Calculated properties

When Y3Sc5S8 [R-3m] is calculated with DFT-r2SCAN, the volume-normalized absorption cross section of a small nanosphere in water (400–700 nm) is 61 μm²/μm³ and the volume-normalized absorption cross section of a small nanosphere in water (700–1350 nm) is 3.0 μm²/μm³.